## clean W(110) surface, surface W atom (bonded to 10 W, and to F of the adsorbate; level with the adsorbate-free surface's top heavy atom; one of 4 alike) beside reacted XeF2 (split into Xe (on W) and 2 × F (on W)), surface coverage 0.88 nm⁻²
RPBE ΔSCF on r2SCAN+rVV10 geometries results
remark: its lab check passed, but had no case like this; other products may be lower
binding energy of the W 4f7/2 photoemission line (zero at the Fermi level, calibrated using one measured line): 31.40 eV
E_B(W 4f7/2) − E_B(substrate W 4f7/2): 0.01 eV